Calculated properties

cubic Li$_{2}$ZnSi(110) surface (F-43m), 6.3 Å film
functional: HSE06
remark: doubtful
electron work function: 2.90 eV

WC-type NbN (P-6m2), Co substituting for Nb, 1 in 18
functional: HSE06
electronic density of states near the Fermi level (within about 0.4 eV): 0.059 states/eV per atom

orthorhombic Mg$_{4}$La$_{2}$NiAu (Amm2), neutral lanthanum interstitial, 32-atom cell
functional: r²SCAN
greatest distance moved by any host atom: 1.397 angstrom

monoclinic HfNb$_{2}$MoC$_{4}$ (C2/m)
functional: r²SCAN
shortest interatomic contact: 2.195 angstrom

rhombohedral Nb$_{4}$MoS$_{10}$ (R3m), neutral sulfur monovacancy (site 1 of 10), 45-atom cell, from the pure elements
functional: PET-OMAD-S (machine-learned potential)
remark: doubtful: it includes the strain energy of another functional's geometry
formation enthalpy: 2.79 eV

tetragonal RhCo$_{4}$(110) surface (I4/mmm), 7.2 Å film
functional: r²SCAN
electronic density of states near the Fermi level (within about 0.2 eV): 0.881 states/eV per atom
spin polarisation near the Fermi level: -62.09 %
largest local spin magnetic moment μ$_{spin}$: 2.142 μB

orthorhombic KCNSe(010) surface (Pbcm), 10.0 Å film
functional: PBEsol
theoretical direct band gap: 3.695 eV

tetragonal Sr$_{2}$Pd$_{4}$P$_{3}$Sb (P-4m2)
functional: HISS
electronic density of states near the Fermi level (within about 0.4 eV): 0.370 states/eV per atom